Calculated properties

Cu on the Rh site (CuRh) in intermetallic RhSn (P-3m1) (1 in 18) was studied in DFT (LDA) (remark: doubtful: it includes the strain energy of another functional's geometry), where its energy of substitution equals 0.73 eV. Bi on the Sb site (BiSb) in Ca5Sb3 (calcium antimonide) (P63/mcm) (1 in 12) was studied in r2SCAN+SOC (remark: doubtful: it includes the strain energy of another functional's geometry), where its energy of substitution equals 0.49 eV. Zn on the Mn site (Zn_Mn) in intermetallic V6MnIn (Pm-3) (1 in 4) was studied in DFT (LDA) (remark: doubtful: it includes the strain energy of another functional's geometry), where its energy of substitution equals 0.34 eV. Within DFT-HSE06, Ba substituting for Sr (8-fold site) in SrHfO3 (Cmcm) (1 in 8) is found to have an energy of substitution of 0.11 eV. Bi on the Pb site (BiPb) (next to 3 S and 3 Se) in ordered PbS0.5Se0.25Te0.25 (R-3m) (1 in 16) was studied in rVV10 (remark: doubtful: it includes the strain energy of another functional's geometry), where its energy of substitution equals 0.98 eV. As on the Ge site (AsGe) in Ta6AlGe (tantalum aluminum germanide) (Pm-3) (1 in 4) was studied in TM (remark: doubtful: it includes the strain energy of another functional's geometry), where its energy of substitution equals -0.09 eV. Within r2SCAN+rVV10, Nb on the Si site (NbSi) in zinc-blende Si0.5Ge0.5 (F-43m) (1 in 27) (remark: doubtful) is found to have an energy of substitution of 2.84 eV. As on the Se site (AsSe) (site 3 of 4) in ordered GaTe0.375Se0.5S0.125 (P1) (1 in 8) was studied in HSE06+D3(BJ) (remark: doubtful: the cell isn't fully relaxed), where its energy of substitution equals 1.70 eV.